With r2SCAN, we obtain for HfNbTa2Si2 [Amm2] (6 GPa) a cell volume per atom of 16.4 Å^3/atom.

Calculations on Mn3BN3 [P4/mmm] with PBEsol yield a cell volume per atom of 8.3 Å^3/atom.

Calculations on Zr2CN [C2/m] (biaxial ε_∥ = +1.2%, (001) plane) with PET-MAD-S 1.6 (machine-learned potential) yield a cell volume per atom of 12.8 Å^3/atom.

Calculations on GeZnO2 [P21/m] with rVV10 yield a heat of formation of -1.25 eV per atom.

With PBEsol, we obtain for HfMnZn [Ama2] a calculated energy gap of 0.00 eV.

Calculations on Ga8P3NAs4 [R3m] (biaxial ε_∥ = +1.5%, (0001) plane) with PBE (remark: doubtful: it includes the strain energy of another functional's geometry) yield an E_strained − E_unstrained of -4.869 meV/atom.

With PET-MAD-S 1.6 (machine-learned potential), we obtain for NaAgSe [P4/nmm] (remark: without LO-TO splitting) a highest Γ-point phonon frequency of 171 cm⁻¹.

With PET-MAD-S 1.6 (machine-learned potential), we obtain for SnGeSi4 [Imm2] a G_H of 43.25 GPa and an aggregate Young's modulus Y (VRH) of 108.7 GPa.